First-principles data

Au2Pd3Sr in P6/mmm, #191 by DFT-HSE06 => DOS within ~0.4 eV of E_F 0.334 states/eV per atom
MgYAl4 in Immm, (100) surface, 11.2 Å film by DFT-PBEsol => WF 4.05 eV
Ni4Ti7Sc in Imma, #74, middle pair by PET-OMAD-S (machine-learned potential) => energy change ΔE on forming the pair from isolated defects 0.016 eV
Sc4SiTe3 in I4/mmm, #139, (100) face, 8.5 Å film by DFT-r2SCAN => WF 3.37 eV
Hf2Rh2In in P4/mbm, (100) surface, 11.3 Å film by DFT-HSE06 => WF 3.64 eV
InPt2La2 in P4/mbm, #127, indium-site aluminum, 1 in 6 by PET-OMat-S (machine-learned potential) => substitution energy 0.34 eV
B19 PtV by DFT-PBEsol => DOS within ~0.2 eV of E_F 0.961 states/eV per atom, average Fermi velocity 3.206 10⁵ m/s
GeO2 in Pnma, #62, (100) face, 9.7 Å film by DFT-PBEsol => electron affinity (EA) 4.48 eV
Pt2Mo in Immm, #71, (110) face, 9.0 Å film by DFT-PBEsol => WF 5.33 eV
Ag2CuAlSe4 in I-4, neutral O interstitial, 32-atom cell by DFT (LDA) => DOS within ~0.4 eV of E_F 0.610 states/eV per atom
MgSc2Se in R-3m, (11-20) surface, 5.4 Å film by r2SCAN+D3(BJ)-ATM => γ_surf 1.16 J/m^2
TaMoSi2C4 in P3m1, Sc substituting for Mo, 1 in 4 by MACE-MPA-0 (machine-learned potential) => substitution energy -1.21 eV
AgPdPt2Mg4 in R-3m, #166 by DFT-PBEsol => DOS within ~0.4 eV of E_F 0.331 states/eV per atom
Cd2SSe in Cm, #8, neutral vacancy on the cadmium sublattice (site 2 of 4), 32-atom cell, from the pure elements by r2SCAN+SOC (remark: doubtful: it includes the strain energy of another functional's geometry) => E_form 4.25 eV
stannite Cu2ZnGeS4 in I-42m, Cl substituting for S, 3.12% Cl by DFT-PBEsol (remark: doubtful: the moment doesn't fit the electron count, so bands are partly filled on this k-mesh) => total spin moment m_s of the cell 0.752 μ_B, max. atomic spin moment m_s 0.135 μ_B
Nb10Ta in C2/m, #12, (110) face, 9.6 Å film by DFT-HSE06 => computed bandgap 0.00 eV
Tl2SrO2 in R-3m, #166 by vdW-DF-cx => frequency of the lowest Γ-point optical mode (negative values denote imaginary frequencies) 39.69 1/cm
Al3PdZr3Ge2 in P31m, #157 by TM => DOS within ~0.4 eV of E_F 0.641 states/eV per atom
double perovskite TaAlSr2O6, tantalum-site palladium, 1 in 4 by TM (remark: doubtful) => total spin moment m_s of the cell 0.390 μ_B, max. atomic spin moment m_s 0.085 μ_B
TaAgRb2S4 in Fddd, #70, (010) face, 16.9 Å film by DFT-HSE06 => E_vac − E_VBM 5.47 eV
AlGa2Ni in Cmcm, #63 by PET-OMat-S (machine-learned potential) => K_0 96 GPa
PbLa3C in R-3m, #166, lead-site indium, 1 in 7 by DFT-r2SCAN => substitution energy 0.46 eV
In5Te2Se2S in R3m, #160, (11-20) face, 6.2 Å film by DFT-PBEsol => DOS within ~0.2 eV of E_F 0.353 states/eV per atom
Ga3In5Se5S3 in P3m1, #156, neutral vacancy on the gallium sublattice (site 1 of 3), 48-atom cell by rVV10 (remark: doubtful: the moment doesn't fit the electron count, so bands are partly filled on this k-mesh) => total spin moment m_s of the cell 0.625 μ_B, max. atomic spin moment m_s 0.051 μ_B
PtVMoSe6 in Cm by DFT-HSE06 => DOS within ~0.2 eV of E_F 0.228 states/eV per atom
Si in P2221, #17, neutral silicon vacancy (site 3 of 7), 72-atom cell, from the pure elements by DFT-PBEsol => E_form 3.42 eV
ThOHCl in R-3m, #166, sheet, 2 layers by r2SCAN+D3(BJ) => electron affinity (EA) 3.81 eV
SnNiBa in P213, #198, (001) face, 10.3 Å film by DFT-PBEsol => γ_surf 0.86 J/m^2
Sn2RhLa6 in P-62m, #189, (10-10) face, 14.7 Å film by PET-OMat-S (machine-learned potential) => γ_surf 0.68 J/m^2
AgBF5 in P4/n, #85 by optB86b-vdW => DOS within ~0.4 eV of E_F 0.167 states/eV per atom
Sc2YN3 in Pmmn, #59 by DD-r2SCANH => computed max. energy gap near E_F 0.952 eV, computed HOMO-LUMO energy gap ΔE_HL 0.952 eV
Ge9Si7 in Cm, neutral Ge vacancy (site 4 of 9), 48-atom cell, Si-rich by rSCAN (remark: doubtful: it includes the strain energy of another functional's geometry) => E_form 3.39 eV